Calculated properties

Within SOGGA, LiSbO2 in P21/m is found to have an isotropic shear modulus μ (Hill approximation) of 12.70 GPa, a modulus of elasticity (Hill average) of 32.16 GPa, a Poisson's ratio (Voigt–Reuss–Hill average) of 0.266, a vL (polycrystal) of 2.899 km/s, a transverse elastic wave velocity in the polycrystal of 1.637 km/s and a Debye temperature (elastic) of 224.5 K.